Calculations on a V_N-V_Al pair in aluminium nitride (charge 0, atom: Al with 4 N at 1.81 to 2.28 Å, 2.6 Å from the defect) with PBEsol ΔSCF on r2SCAN geometries (remark: such values missed their lab check, which had only other elements) yield a core-level Al 2p binding-energy shift (relative to the perfect crystal) of 0.69 eV.
Calculations on a Ta_Al center in alpha-aluminum(III) oxide (charge +2, atom: Al with 6 O at 1.81 to 2.07 Å, 2.8 Å from the defect) with PBEsol ΔSCF on r2SCAN geometries (remark: such values missed their lab check, which had only other elements) yield a core-level Al 2p binding-energy shift (relative to the perfect crystal) of 1.06 eV.